DFT results

[r2SCAN] Gd2MgAl2 in P4/mbm: largest atomic moment = 7.26 μB, magnetisation = 0.00 T, size of the spin polarisation at Fermi level = 0.0 %, lead of parallel spins over the best other order = -32 meV per magnetic atom
[r2SCAN] V2Re3Mn in P-3m1: largest atomic moment = 2.90 μB, magnetisation = 0.00 T, size of the spin polarisation at Fermi level = 0.0 %, lead of parallel spins over the best other order = -19.8 meV per magnetic atom
[r2SCAN+U] Y₄Fe₃O₁₂ in C2, no. 5: largest atomic moment = 4.06 μB, magnetisation = 0.10 T, lead of parallel spins over the best other order = -21 meV per magnetic atom
[r2SCAN+rVV10] Sr₄N₂Cl₅ in Immm, no. 71: largest atomic moment = 0.18 μB, magnetisation = 0.00 T, lead of parallel spins over the best other order = -12 meV per magnetic atom
[PBE] CePtIn in Pnma, no. 62: largest atomic moment = 0.70 μB, magnetisation = 0.14 T, size of the spin polarisation at Fermi level = 71 %, lead of parallel spins over the best other order = 6 meV per magnetic atom
[r2SCAN+U] Mn₃Pd₂F₁₀ in P2₁/c, no. 14: largest atomic moment = 4.23 μB, magnetisation = 0.00 T, lead of parallel spins over the best other order = -67 meV per magnetic atom
[PBE] TiVF6 in Fm-3m: largest atomic moment = 1.86 μB, magnetisation = 0.00 T, lead of parallel spins over the best other order = -13 meV per magnetic atom
[r2SCAN] Sr₂NiMnO₆ in P-3m1, no. 164: largest atomic moment = 2.44 μB, magnetisation = 0.00 T, lead of parallel spins over the best other order = -3 meV per magnetic atom
[r2SCAN+rVV10] RbMn₄P₃ in P4/mmm, no. 123: largest atomic moment = 3.71 μB, magnetisation = 0.00 T, lead of parallel spins over the best other order = -272 meV per magnetic atom
[r2SCAN] KMn₂Cl₆ in Pc, no. 7: largest atomic moment = 4.09 μB, magnetisation = 0.47 T, size of the spin polarisation at Fermi level = 100 %, lead of parallel spins over the best other order = 32 meV per magnetic atom
[r2SCAN+rVV10] KNiAlF₆ in Imma, no. 74: largest atomic moment = 1.72 μB, magnetisation = 0.00 T, lead of parallel spins over the best other order = -4 meV per magnetic atom
[r2SCAN+rVV10] FrCuNpTe₃ in P2₁/m, no. 11: largest atomic moment = 3.36 μB, magnetisation = 0.00 T, size of the spin polarisation at Fermi level = 0.0 %, lead of parallel spins over the best other order = -5 meV per magnetic atom
[r2SCAN] Li₂Eu₂H₅F in P4/mmm, no. 123: largest atomic moment = 6.81 μB, magnetisation = 1.55 T, size of the spin polarisation at Fermi level = 100 %, lead of parallel spins over the best other order = 12 meV per magnetic atom
[r2SCAN+U] NiCo₂O₆ in C2/m, no. 12: largest atomic moment = 1.02 μB, magnetisation = 0.00 T, lead of parallel spins over the best other order = -17 meV per magnetic atom
[r2SCAN] Zr3Co4Sn3 in Imm2: largest atomic moment = 1.46 μB, magnetisation = 0.00 T, size of the spin polarisation at Fermi level = 0.0 %
[r2SCAN+U] Ni₂Ga₂O₅ in C2/m, no. 12: largest atomic moment = 1.66 μB, magnetisation = 0.00 T, lead of parallel spins over the best other order = -73 meV per magnetic atom
[r2SCAN] Zr₂Mn₃Co₃Ir₂ in R-3m, no. 166: largest atomic moment = 3.69 μB, magnetisation = 1.16 T, size of the spin polarisation at Fermi level = 37 %, lead of parallel spins over the best other order = 58 meV per magnetic atom
[r2SCAN] K₃Cr₄S₈ in R-3m, no. 166: largest atomic moment = 3.01 μB, magnetisation = 0.41 T, size of the spin polarisation at Fermi level = 100 %, lead of parallel spins over the best other order = 37 meV per magnetic atom
[r2SCAN+U] CsMoF₃ in I4/mcm, no. 140: largest atomic moment = 2.22 μB, magnetisation = 0.00 T, lead of parallel spins over the best other order = -15 meV per magnetic atom
[r2SCAN] Ba₂Sb in P4/nmm, no. 129: largest atomic moment = 0.26 μB, magnetisation = 0.00 T, lead of parallel spins over the best other order = -6 meV per magnetic atom
[r2SCAN] Li₄Mn₃H₂S₆ in C2, no. 5: largest atomic moment = 4.20 μB, magnetisation = 0.21 T, lead of parallel spins over the best other order = -335 meV per magnetic atom
[r2SCAN] TlCrO₂ in R-3m, no. 166: largest atomic moment = 2.37 μB, magnetisation = 0.62 T, size of the spin polarisation at Fermi level = 77 %, lead of parallel spins over the best other order = 3 meV per magnetic atom
[r2SCAN] Eu₂CuZnSn₂ in P3m1, no. 156: largest atomic moment = 6.79 μB, magnetisation = 0.00 T, size of the spin polarisation at Fermi level = 0.0 %, lead of parallel spins over the best other order = -13 meV per magnetic atom
[r2SCAN+U] Ra₃BiMnF₅ in P4/nmm, no. 129: largest atomic moment = 4.50 μB, magnetisation = 0.00 T, lead of parallel spins over the best other order = -185 meV per magnetic atom